* CaBa8Se3Te6 (P31m, No. 157): r²SCAN+D4 (remark: doubtful: it includes the strain energy of another functional's geometry) mixing energy relative to Ca3SeTe2 and Ba3SeTe2 in the P-3m1 structure 19.01 meV/atom
* Mo2C (P-31m), Fe substituting for Mo, 1 in 18: r²SCAN ΔE_sub 0.7 eV
* AlInLa (P-6m2, No. 187): GGA-PBEsol enthalpy of formation -0.5 eV per atom
* Cu2AgPS4 (Pmn21, No. 31), Se_S defect (site 1 of 3), sublattice concentration 1/16: r²SCAN ΔE_sub 0.4 eV
* In6N5As (Cm, No. 8): M06-2X (remark: doubtful) theoretical width of the largest electronic gap close to EF 2.435 eV, theoretical energy separation between the highest filled and lowest empty states 2.435 eV
* Y2CaTe3 (P-3m1, No. 164), (11-20) surface, 10.9 Å thick layer: HSE density of states N(E) averaged over approximately EF ± 0.2 eV 0.427 states/eV per atom
* Pb2SnS2Te (P-3m1): PET-OMat-S (machine-learned potential) c44 37.29 GPa, VRH Poisson's ratio 0.286, speed of sound (longitudinal, polycrystalline) 3.352 km s⁻¹, speed of sound (shear waves, polycrystal) 1.835 km s⁻¹, θD^el 198.6 K
* Zn2Sr3Ba (C2/m, No. 12), (110) surface, 12.8 Å thick layer: r²SCAN average nearest-neighbour interatomic distance 3.058 Å, height difference between the highest and lowest nuclei in the film 12.21 Å, minimum distance between any two atoms 2.561 Å
* CuRh5Y6 (Cmmm, No. 65), (010) surface, 21.5 Å thick layer: N12 WF 3.1 eV
* Al2NiIr2MnTi2 (P-4m2, No. 115), Au_Ir defect (site 1 of 2), sublattice concentration 1/8: r²SCAN+SOC ΔE_sub 1.7 eV
* In2Mg6N (P4/mmm, No. 123), Al_In defect, sublattice concentration 1/8: r²SCAN ΔE_sub 0.5 eV
* PtRu2Ta (P4/mmm, No. 123), C_i (q = 0) defect, 32-atom supercell: HSEsol density of states N(E) averaged over approximately EF ± 0.4 eV 0.323 states/eV per atom
* Ga5PtSc3 (P-62m, No. 189), (10-10) surface, 17.2 Å thick layer: r²SCAN+SOC theoretical band-gap energy 0.0 eV
* Al3IrHf3Si2 (P-62m, No. 189), (10-10) surface, 17.0 Å thick layer: GGA-PBEsol density of states N(E) averaged over approximately EF ± 0.2 eV 0.588 states/eV per atom
* RhRu2 (P-3m1, No. 164): r²SCAN+SOC density of states N(E) averaged over approximately EF ± 0.2 eV 0.971 states/eV per atom
* CoCaB (P4/nmm, No. 129): SevenNet-0 (machine-learned potential) atomic volume 18 Å³ per atom
* Mo6Nb (R-3m, No. 166), (0001) surface, 6.4 Å thick layer: MACE-MPA-0 (machine-learned potential) E_surf 3.4 J/m2
* Ti2Mo2C3 (P-1): HSE atomic volume 11 Å³ per atom
* AlRu3Nb2 (P4/mmm, No. 123), (110) surface, 8.8 Å thick layer: r²SCAN+D3(BJ)+SOC (remark: doubtful) density of states N(E) averaged over approximately EF ± 0.2 eV 0.476 states/eV per atom
* Ga3PdSc4 (P4/mmm, No. 123), (110) surface, 9.4 Å thick layer: r²SCAN density of states N(E) averaged over approximately EF ± 0.2 eV 0.720 states/eV per atom
* AgCu9 (C2/m), (010) surface, 7.2 Å film: HISS (remark: doubtful: it includes the strain energy of another functional's geometry) E_surf 1.3 J/m2
* Ta5TiIn2 (I4/mmm): HISS density of states N(E) averaged over approximately EF ± 0.4 eV 0.477 states/eV per atom, mixing energy relative to Ti3In and Ta3In in the P4/mmm structure 68.06 meV/atom
* Cu2Ba2O3, (100)-cut slab, thickness ≈ 13 Å, indices referred to the ordered cell: r²SCAN ionization potential 3.5 eV
* CaRbH2F (P4/mmm, No. 123), Ba_Rb defect, sublattice concentration 1/6: AM05 (remark: doubtful: it includes the strain energy of another functional's geometry) ΔE_sub 0.0 eV